DFT results

crystal; space group; case; theory; remark; result
Sn2LaTaO6; R-3; -; DFT-r2SCAN; -; bulk elastic modulus 72 GPa
Mg₃PtAu₂; No. 123; -; DFT-PBEsol; -; "density of states within about 0.2 eV of the Fermi energy 0.318 states/eV per atom; polycrystalline shear modulus in the Voigt-Reuss-Hill approximation 37.48 GPa; Hill Young's modulus E_H 100.5 GPa; second-order elastic constant C11 124.6 GPa; second-order elastic constant C12 97.88 GPa; second-order elastic constant C13 92.62 GPa"
As2SSe2; C2/m; -; vdW-DF-cx; -; mean atomic volume 23.3 A^3/atom
ScCu₂O₄; No. 88; on the lattice of GdCu2O4; DFT-PBEsol; -; net magnetic moment μ 0.11 μ_B/atom
Hf₃InC; No. 63; -; DFT-HSE06; doubtful: it includes the strain energy of another functional's geometry; formation enthalpy -0.64 eV atom⁻¹
PbSrInSbO₆; No. 216; -; HLE17; doubtful; m_h* (harmonic average over directions) 1.489 m0
SrNiPb₃; No. 107; on the lattice of SrNiGe3; DFT-r2SCAN; -; "average nearest-neighbor distance 2.479 Å; average distance from the Pb site to its first coordination shell 2.336 Å"
C₂₂H₁₅F₂O₆P; No. 1; -; rVV10; -; bulk elastic modulus 11 GPa